Calculated properties

bare TiN(100) surface, ordered monolayer of the alkyne C8H6 (R-C≡CH → RCC* + ½ H2, R = phenyl), coverage 3.74 molecules nm⁻², 1 per surface cell
functional: rev-vdW-DF2
average number of bonds formed with the substrate: 1 per molecule
adsorbate–substrate bond distance r(C–Ti): 2.09 angstrom

amorphous Na2Si2O5, reaction Na-O + NH3 → Na-NH2 + H-O of one molecule with one Na-O bond, at one 2.28 Å bond picked as typical, with the attacked Na bonded to 5 O, and the leaving O to 1 Si and 3 Na at angles of 86°, 99° and 134° to the bond
functional: rev-vdW-DF2 on r2SCAN+rVV10 geometries
remark: the same calculation in r2SCAN+rVV10 missed its lab check on reaction energies; a learned potential made the glass; other bonds change too; the search is unsure in glasses with a metal; includes a lasting rearrangement of the glass
overall reaction energy from the free gas molecule and guest-free glass to the product (negative if downhill): 1.71 eV

clean α-Al2O3(1-102) surface, ordered monolayer of the sulfonic acid C12H26O3S (R-SO3H → RSO3* + H*, R = dodecyl, H* on a surface anion), coverage 4.11 molecules nm⁻², 1 per surface cell
functional: optB88-vdW on rev-vdW-DF2 geometries
remark: this kind of calculation missed its lab check; such changes were mostly too negative
work function change upon coating (vacuum level shift, no band bending): -1.21 eV

aminated monoclinic HfO2(001) bearing 3.8 μ-NH2 and 3.8 μ-OH per nm², band of the bend of OH bonded to two Hf and Mo (the lower in wavenumber of 2 such; 2 modes per cell) at the reacting site after the step N-H* + MoO2Cl2 → N-MoO2Cl* + HCl, 1.1 nm² surface cell
functional: DFT-PBEsol
remark: not checked against measurements; the product may have lower forms; less sure, as it couples to atoms that were held; rough, from few k-points
total in-plane IR intensity per cell (both components added): 150 km/mol

bare CoSi2(111) slab whose topmost trilayer is Si–Co–Si, Cl atom (bonded to Sn; one of 2 alike) of intact adsorbed SnCl4, surface coverage 0.91 nm⁻²
functional: r2SCAN ΔSCF on r2SCAN+rVV10 geometries
remark: not checked against measurements; partly dissociated, with a bond stretched by over 18%; at best metastable, as a reacted form is lower
Cl 2p3/2 BE shift (after adding the work function of the surface without adsorbates, reference: Cl attached to Sn in SnCl4 vapor): -2.94 eV
Cl 2p3/2 BE shift, initial-state part (adsorbate-free surface WF added, reference: Cl bonded to Sn in gas-phase SnCl4): -0.59 eV
electronic relaxation part of the work-function-corrected chlorine 2p3/2 XPS shift vs. Cl attached to Sn in SnCl4 vapour (Φ of the adsorbate-free surface added): -2.35 eV

disilicon dinitride oxide in Cmc2_1, substitutional vanadium on the Si site, charge -1, spin 1, about C1 symmetry, nucleus: Si with 1 O at 1.64 Å and 3 N at 1.67 to 1.74 Å, 3.0 Å from the atom with the most spin, mean of 2 alike
functional: DD-PBE0 on HSE06 geometries
net unpaired spin inside the atomic Voronoi polyhedron: 0.007 electrons

Ti2AlC in P63/mmc, interstitial N, under 1 bar of N2, if no compound forms
functional: r2SCAN+rVV10 on rescaled r2SCAN geometries
remark: not checked against measurements; beyond the dilute limit, so only a formal value
base-10 logarithm of the solid solubility of nitrogen at 100 °C in atoms per matrix atom: 16.4
base-10 logarithm of the solid solubility of nitrogen at 400 °C in atoms per matrix atom: 6.8
base-10 logarithm of the solid solubility of nitrogen at 800 °C in atoms per matrix atom: 2.5

fcc Cu Σ7(321)[-111] symmetric tilt GB with Mn solute, GB solute coverage = 1.05 atoms nm⁻²
functional: DFT (r2SCAN)
remark: this method missed its lab check
ΔE_seg of the lowest-energy segregation site vs. the most stable bulk Cu site (negative = favourable): -0.36 eV

silylation channel of the gas-phase WBr5 + SiHCl3 reaction leading to W(SiCl3)Br4 + HBr
functional: PBE0-D3(BJ)//ωB97X-D3(BJ)
remark: not checked against measurements; strong spin-orbit coupling is left out
enthalpy of reaction at 298 K: 69.0 kJ/mol

NbBr5* + Si* → NbBr4* + SiBr* on Si-terminated NbSi2(10-12) with a Si precoverage of 13.7 per nm², supercell area of 1.53 nm²
functional: harmonic transition-state theory on r2SCAN+rVV10//rev-vdW-DF2
remark: the same calculation in rev-vdW-DF2 missed its lab check on clean surfaces' barriers; the surface itself rearranges; the layer has a lower arrangement that the search missed; may be too fast, as any rise to the separated fragments isn't counted
log10 of the forward rate coefficient in s⁻¹ per surface site at 200 °C, for unit coverages of the reactants: 2.2
log10 of the forward rate coefficient in s⁻¹ per surface site at 300 °C, for unit coverages of the reactants: 4.1
log10 of the forward rate coefficient in s⁻¹ per surface site at 400 °C, for unit coverages of the reactants: 5.5

monoclinic zirconia in P2_1/c, Ge_Zr–F_O complex, charge 0, spin 1/2, on the O site with 3 Zr at a mean 2.09 Å, about C1 symmetry, nucleus: F with 2 Zr at 2.10 to 2.22 Å, part of the defect, 2.48 Å from the atom with the most spin
functional: hybrid DFT (HSE06)
remark: this charge is never the stable one; in a test radical the isotropic part was over 25% off the all-electron value
¹⁹F isotropic hyperfine interaction A_iso: 296 MHz
anisotropic hf coupling A_aniso of ¹⁹F (A∥ = A_iso + 2A_aniso): 41.7 MHz

ZnS in F-43m, Cu on Zn's site at the intrinsic stacking fault on (111), charge -1
functional: DFT (r2SCAN)
remark: not checked against measurements
dopant segregation energy at the site closest to the fault plane, taken from the side of the polar fault with the lower dopant energy, negative values meaning segregation is favored: 0.036 eV
minimum segregation energy over sites near the planar fault, for the side of the polar fault on which the defect has the lower energy, negative if bound to the fault: 0.000 eV

clean bixbyite Sc2O3(111), reaction Sc(OCH3)2* + CH3OH(g) → Sc(OCH3)3* + H* (on O) at a top Sc atom (originally bonded to 5 O), 1.67 nm² supercell
functional: r2SCAN+rVV10
remark: not checked against measurements; a state may be metastable
ΔE of ligand uptake: -1.26 eV

ordered Mg0.5Zn0.5Se in P-4m2, point defect W_Zn, ordered phase of the alloy
functional: r2SCAN+rVV10 with HSE06 band edges
highest stable charge state: 2 e
lowest stable defect charge state: -1 e

short-circuited RuAl(110)/wurtzite AlN(0001)/RuAl(110) capacitor, 8 cation planes thick, CsCl-type RuAl strained to fit the film, abrupt single-domain model, polarized from bottom to top, with one N moved from the film's outermost layer into the electrode at the top interface, one per 83 Å², neutral cell, planes counted from the interface that the polarization points away from
functional: r2SCAN+rVV10
remark: not checked against measurements; the electrode is strained by up to 6.2%; an electrode reconstructed
mean cation Bader charge q_Bader in cation plane 7: 2.39 e
mean cation Bader charge q_Bader in cation plane 8: 2.11 e

aqueous Si-O scission with H2O2 as the etching species (no O-O cleavage, SiF3-OSiH3 cluster for SiO2), associative attack at 1 molar etchant, with 3 more water molecules included explicitly
functional: ωB97M-V/SMD//B3LYP-D4
remark: this method missed its lab check
Gibbs free energy barrier at 25 °C (largest rise from the reactants or any preceding minimum): 58.2 kJ/mol
log10 of the Eyring rate constant per bond (s⁻¹) at 25 °C and 1 M etchant: 2.6
log_10 of the per-bond second-order Eyring rate constant (M⁻¹ s⁻¹) at 25 °C in the dilute limit: 2.6

Al(CH3)F2(ads) on Ni2Al3(10-11) with Al termination
functional: r2SCAN+rVV10//rev-vdW-DF2
remark: the same calculation in rev-vdW-DF2 missed its lab check on binding energies
harmonic Gibbs free energy of adsorption at 10 Pa and 200 °C: -1.25 eV
harmonic Gibbs free energy of adsorption at 10 Pa and 300 °C: -0.98 eV
harmonic Gibbs free energy of adsorption at 10 Pa and 400 °C: -0.71 eV

gas-phase dissociative electron attachment e⁻ + P(SMe)3 → P(SMe)2⁻ + SMe
functional: r2SCAN-D4//ωB97X-D3(BJ)
remark: not checked against measurements
0 K thermochemical limit for the reaction: 0.88 eV

the reaction Rh(acac)(CO)2* → Rh(CO)2* + acac* on Rh(211) precovered with 11.2 H per nm², 1.78 nm² cell, acac: acetylacetonate
functional: rev-vdW-DF2
remark: this method missed its lab check on clean surfaces' barriers
activation energy (E_a) relative to the adsorbed reactant state: 0.36 eV
TS energy vs. gas-phase reactant: -2.65 eV
change in apparent activation energy relative to the clean surface, both measured from the gas phase: 1.14 eV

Pt(acac)2/Al(CH3)3 thermal ALD process for Pt on Pt(111), doses: 10 Pa for 2 s then 100 Pa for 10 s, with 5 s purges, acac: acetylacetonate
functional: a mean-field microkinetic model on r2SCAN+rVV10//rev-vdW-DF2 (worse than guessing on published processes)
remark: this model missed its lab check; the model has no sink for the precursor's carbon, so any that stays limits growth; saturation is unsure, as dense layers rebuild the surface; no growth of Pt, with solid C favoured; that may be false, as this functional puts deposition too far uphill; the co-reactant alone keeps depositing its own metal
net Pt deposition per ALD cycle at 200 °C: 0.00 atoms/nm²

scission of the Si-N bond of SiF3-N(SiH3)2 (a Si3N4 model cluster) by OH⁻ in aqueous solution, with 1 more explicit water and 1 M etchant, adduct-forming associative path
functional: ωB97M-V/SMD//B3LYP-D4
remark: this method missed its lab check; no saddle was found, so a constrained structure stands in for it; with so few waters the separated reactants lie too high, so the etchant seems too reactive
ΔG‡(TS1) vs. separated reactants (Si–O formation + H transfer, 25 °C): 28.4 kJ/mol

attack of aqueous F⁻, accompanied by NH4⁺, on SiCN (modeled by the Si(CH2SiH3)(OH)2-NHSiH3 cluster) with rupture of the Si–N bond, 3 additional explicit water molecules, 1 M preassociated etchant, associative pathway
functional: ωB97M-V/SMD//B3LYP-D4
remark: this method missed its lab check
electronic energy of adduct INT3 minus the sum of the electronic energies of the isolated reactants: -36.3 kJ/mol
electronic energy of the fourth saddle point (Si–N dissociation step) relative to the separated-reactant asymptote: -34.8 kJ/mol
relative electronic energy of the product complex (separated reactants set to zero): -67.8 kJ/mol

amorphous InGaO_x (In/Ga = 1/5), O atom (bonded to 3 Ga; 2.58 Å from the defect) at interstitial H (charge +1; as a hydroxyl; nearest metals Ga at 2.5 Å, Ga at 2.6 Å, In at 2.8 Å, Ga at 2.8 Å and In at 2.9 Å)
functional: DFT (r2SCAN)
remark: such values missed their lab check; a learned potential made the glass
C_Q (e²qQ/h) of ¹⁷O: 6.04 MHz
asymmetry parameter η of the electric field gradient tensor: 0.18

Mg substituting for Al at the Σ5 (310)[001] symmetric tilt grain boundary in CsCl-type RhAl, one solute atom per 0.84 nm²
functional: DFT-PBEsol
remark: not checked against measurements
free-surface minus interface segregation energy per solute atom (Rice-Wang, negative = embrittling), with the solute at its as-cleaved surface site: 0.04 eV